Simulation summary

The ligand transfer F* + Zn(CH3)2 → CH3* + ZnF(CH3), which hands CH3 to a top Ga atom (originally bonded to 3 F and 2 O) on fluorinated β-Ga$_2$O$_3$(010) with 11.6 F/nm² (A = 1.37 nm² per surface cell) was studied in rev-vdW-DF2//r2SCAN+rVV10 (remark: not checked against measurements; the product has a lower form; the surface is metastable, as it has a lower form), where its overall reaction energy, separated reactants to separated products equals 0.38 eV and its energy to desorb the gaseous product equals 1.77 eV.
Within PBEsol on r2SCAN geometries, vacancy-mediated Ta diffusion in RhSi (Pnma) (Rh sublattice, paired with V_Rh, lattice parameters b < a < c) (remark: the same calculation in r2SCAN missed its lab check; may not be converged with the cell's size; an upper bound) is found to have a diffusion activation energy at constant vacancy concentration of 2.49 eV.
Within r2SCAN+rVV10, polar orthorhombic Hf$_{0.5}$Zr$_{0.5}$O$_2$ (space group 29) with cation-site Sr at 3.12% and compensating O vacancies on 1.56% of the O sublattice (lattice-matched to the polar phase's (001) plane under +3% biaxial strain, own minimum-energy orientation, cation disorder from a single Zr$_{16}$Hf$_{15}$SrO$_{63}$ SQS) (remark: not checked against measurements) is found to have a relative energy with respect to the ferroelectric Pca2_1 film of -26.1 meV per formula unit.
The $\mathrm{Ti_{Hf}}$-$\mathrm{N_{O}}$ complex in polar orthorhombic HfO$_2$ (Pca2$_1$) (charge +1, at a 3-fold site of O, C1 symmetry, atom: the defect's N, with 1 O, 1 Ti and 2 Hf as neighbours) was studied in DFT (r2SCAN), where its maximum eigenvalue of the atom's 3×3 on-site Hessian block (all other atoms frozen) equals 23.6 eV/Å², its second-largest eigenvalue of the single-atom Hessian (all other atoms frozen) equals 15.2 eV/Å² and its lowest eigenvalue of the single-atom Hessian (all other atoms frozen) equals 9.48 eV/Å².
Within HSE06-D3(BJ)//r2SCAN+rVV10, the ligand transfer F* + BCl3 → Cl* + BFCl2, which hands Cl to a top Al atom (originally bonded to 3 N and 3 F) on AlN(0001) with F at three quarters of a monolayer relative to the top Al layer (A = 1.33 nm² per surface cell) (remark: not checked against measurements; the polar slab has an unscreened field) is found to have a lowest bound-state energy found, referenced to the separated reactants of -2.95 eV and a ΔE from the most strongly bound state found to the isolated products of 2.22 eV.
Within r2SCAN molecular dynamics, the recoil ejection of Cl from the surface of monoclinic-phase ZrO$_2$ (-111), bare prior to replacing O with 2 Cl (0.8 per square nanometre) (outward normal impulse on the chlorine atom, bound to the surface via 2 zirconium neighbors and recessed 0.16 Å from the highest atom, recoil energy 6.208 eV, one trajectory in a 1.33 nm² cell at 0 K) is found to have a vertical rise Δz of Cl at 85.04 fs of 3.53 Å.
The etch step (*O)3Si(OH) + HF(g) + NH3(g) → (*O)2SiF(OH) + *OH + NH3(g) (HF breaking the Si-O back bond, with NH3 as the proton's relay) on hydroxylated α-cristobalite SiO$_2$(101) surface with a single-silanol density of 4.9 OH/nm² (A = 1.63 nm² per surface cell) was studied in ωB97M-V//r2SCAN+rVV10 with a CCSD(T) cluster correction (remark: not checked against measurements; the product is barely a minimum), where its reaction energy to the adsorbed products, referenced to the separated reactants, excluding desorption equals -0.50 eV.
Within RPBE//rev-vdW-DF2, an adlayer of NH2 on Al-terminated Ni2Al3(10-11) (1.21 nm² cell) (remark: not checked against measurements) is found to have a mean formation energy per adsorbate at 0.8 per nm², against NH$_3$(g) and H$_2$(g) of -1.30 eV, a mean formation energy per adsorbate at 4.1 per nm², against NH$_3$(g) and H$_2$(g) of -0.96 eV, a mean formation energy per adsorbate at 5.8 per nm², against NH$_3$(g) and H$_2$(g) of -0.77 eV, a mean formation energy per adsorbate at 8.3 per nm², against NH$_3$(g) and H$_2$(g) of -0.63 eV and a mean formation energy per adsorbate at 9.9 per nm², against NH$_3$(g) and H$_2$(g) of -0.52 eV.
Within DFT (r2SCAN), the $\mathrm{He_{i}}$ defect in ScAl (Pm-3m) (energetically preferred site, He with 2 neighboring Sc) is found to have an energy quantum of the softest of the three localised helium vibrations with the host held fixed of 49 meV, a He LVM energy (middle of 3 modes, fixed host) of 49 meV and a highest He vibrational frequency ħω in the rigid-lattice approximation of 104 meV.
the aqueous cleavage of the Ge-Ge bond of Ge(OGeH3)2(GeH3)-GeH3 (a cluster model of germanium under its native oxide) by HF (associative pathway, 3 additional explicit waters, etchant concentration 1 mol/L) was studied in ωB97M-V/C-PCM//B3LYP-D4 (remark: this method missed its lab check; the change with temperature is unreliable; rough, as its top isn't a saddle; ωB97M-V's barriers for Ge and SiGe are far above those from measured etch rates), where its log10 of the Eyring rate constant per bond (s⁻¹) at 80 °C and 1 M etchant equals -10.5.
Within hybrid DFT (HSE06), Ca on Y's site next to Hf on Y's site in cubic Y2O3 (Ia-3) (in its lowest form at each charge) (remark: the supercell may bias an open shell's anisotropy; unreliable, as a carrier is only weakly bound; not checked against measurements) is found to have a lower bound over defect orientations of the formation energy change per unit tensile biaxial strain in the (001) plane, charge -1, Fermi level at VBM of 19 meV/%, a largest (most positive) strain derivative of the formation energy among defect orientations, (001) biaxial tension, charge state -1, Fermi level at the valence band maximum of 28 meV/%, a minimum ∂E$_{form}$/∂ε over orientations, uniaxial tension along [110] with lateral relaxation, charge state -1, Fermi level at E$_v$ of -5 meV/% and a max. dE_f/dε over orientations (uniaxial stress ∥ [110], tensile ε > 0, q = -1, E$_F$ = E$_{VBM}$) of 24 meV/%.
The $\mathrm{Mg_{Ga}}$-$\mathrm{Cd_{Ga}}$ complex in GaP (charge -1, spin 1/2, about Cs symmetry, nucleus: P with 4 Ga at 2.36 to 2.37 Å, 7.72 Å from the atom with the most spin) was studied in PBEsol on HSE06 geometries, where its Voronoi spin population of the atom equals 0.030 electrons.
The band of the O-H stretch of OH bonded to Ga and Mo (one mode per cell) at the reacting site after the step O-H* + MoO2Cl2 → O-MoO2Cl* + HCl on amorphous InGaZnO$_4$ slab bearing 6.9 OH per square nanometer of surface (A$_{cell}$ = 1.2 nm²) was studied in DFT-PBEsol (remark: one small patch, and a learned potential made the glass; the product may have lower forms), where its bond length averaged over the stretching bonds equals 0.974 Å.
Within rev-vdW-DF2, Ni_2 cluster supported on a MoTe$_2$ monolayer (lowest-energy structure found, unreacted with the surface) (remark: the same calculation in r2SCAN+rVV10 missed its lab check; an atom lies within the surface; rests on an intact structure that is metastable against reacting with the surface; the program warned about an electronic state) is found to have an E$_b$/n relative to isolated gas-phase atoms (positive = bound) of 3.65 eV.
The reaction O-H* + InCl3 → O-InCl2* + HCl (first ligand exchange) on hydroxylated w-ZnO(0001) with 5.6 bridging OH nm⁻² (lateral cell size 1.08 nm²) was studied in r2SCAN+rVV10 (remark: the polar slab has an unscreened field; the saddle may be that of another motion), where its zero-point correction to the activation barrier (from an intermediate) equals -0.16 eV and its ZPE(TS) − ZPE(separated reactants) equals -0.07 eV.
Within r2SCAN+rVV10, the reaction TaCl5 → TaCl4* + Cl* (dissociative adsorption) on clean Rh(111) (lateral cell area of 0.99 nm²) (remark: not checked against measurements; r2SCAN+rVV10's magnetism here may be an artefact) is found to have a reactant adsorption energy (negative if bound) of -3.54 eV, an E(product) − E(separated reactants) of -3.95 eV and an E$_{rxn}$ at the most stable site found (product vs. separated reactants) of -4.05 eV.
Interstitial Cr in V2AlC (P63/mmc) was studied in DFT (r2SCAN) (remark: not checked against measurements), where its heat of solution of Cr from bulk chromium equals 4.20 eV.
the Si$_3$H$_8$* → SiH$_3$SiHSiH$_3$* + H* step on Si-terminated TaSi$_2$(10-12) at a CH$_3$ precoverage of 7.9 nm⁻² (lateral cell area: 1.53 nm²) was studied in optB88-vdW//rev-vdW-DF2 (remark: the same calculation in rev-vdW-DF2 missed its lab check on clean surfaces' barriers; the surface itself rearranges; the layer rearranges into a higher form than its reference, and a lower one may exist; an adsorbed state may be short-lived; the layer has a lower arrangement that the search missed; the saddle has no imaginary mode on a rigid slab; counts from the reactant's rearranged layer; the top may be too high, as its layer is in a higher form than the reactant's; the saddle is mainly another motion than the bond's breaking; further bonds break past the saddle), where its E$_a$ of the reverse step, with the products adsorbed apart as the reference equals 2.06 eV.
Within DFT (r2SCAN), the $\mathrm{H_{i}}$-$\mathrm{S_{As}}$ complex in CuAu-I ordered InGaAs$_2$ (net charge 0 e, In/Ga ordering on alternate (001) planes, unlike the near-random real alloy) (remark: such values missed their lab check; one k-point can split like atoms by about 0.3 eV) is found to have an initial-state As 3d core-level shift (CLS) in binding energy vs. pristine bulk, mean over 2 atoms 2.5 Å from the defect centre of -0.15 eV, an initial-state chemical shift of the arsenic 3d binding energy for one atom 2.8 Å from the centre of the defect, referenced to the perfect lattice of -0.13 eV, an initial-state chemical shift of the arsenic 3d binding energy for one atom 4.7 Å from the centre of the defect, referenced to the perfect lattice of 0.05 eV, an initial-state As 3d core-level shift (CLS) in binding energy vs. pristine bulk, mean over 2 atoms 4.9 Å from the defect centre of -0.08 eV and an initial-state chemical shift of the arsenic 3d binding energy for one atom 5.0 Å from the centre of the defect, referenced to the perfect lattice of -0.11 eV.
a near-interface V_O for SiO$_2$ on polar 4H-SiC faces, model 3 (0.6 Å into the amorphous SiO2 from interface 2, the C face, (000-1), of 4H-SiC against SiO2, total charge +1, reaction: among the atoms of Si-H-C, a step that breaks C-H and Si-H and forms C-Si and O-H) was studied in r2SCAN + transition-state theory with a kT/h prefactor (remark: one path at one site in one model; a more direct path may be much lower; the reactants have a lower arrangement; not checked against measurements), where its log10 of the forward rate constant (s⁻¹) from the ZPE-corrected barrier at 125 °C equals 6.2 and its log10 of the forward rate constant (s⁻¹) from the ZPE-corrected barrier at 400 °C equals 9.2.
the gas-phase dissociation ZrCl3(dmae) → ZrCl3 + dmae (dmae: 2-dimethylaminoethoxo) was studied in PBE0-D3(BJ)//ωB97X-D3(BJ) (remark: not checked against measurements), where its bond dissociation energy (BDE) at 0 K equals 5.33 eV.
Within r2SCAN+rVV10, the removal of one surface atom as NH3(g) on β-Si$_3$N$_4$(10-10) slab, initially unpassivated, carrying adsorbed hydrogen at an areal density of 13.6 atoms/nm² (A = 1.32 nm² per surface cell) (remark: not checked against measurements; a rebuilt layer, which a real surface needn't reach; an upper bound) is found to have a minimum removal energy over the sites sampled, any ligands coming from the surface of 0.39 eV.
Within DFT (r2SCAN), cleavage through a sheet of Bi on Cu sites in the (111) plane of Cu (Fm-3m) (6.03 Bi per nm² or 1 per 3 primitive cells of the plane, neutral cell, cut between atomic planes 2.06 Å apart) (remark: not checked against measurements; the guests by themselves already part the crystal) is found to have a change in rigid work of separation per Bi atom relative to the pure crystal of -2.18 eV, a critical cleavage stress σ$_c$ for rigid separation of 6.38 GPa and a relative change in maximum cleavage stress compared with the pristine crystal of -71.1 %.
The $\mathrm{Ga_{Zn}}$ defect in ZnTe (charge state +1) was studied in hybrid DFT (HSE06), where its on-site IFC of Ga (isotropic) equals 7.7 eV/Å².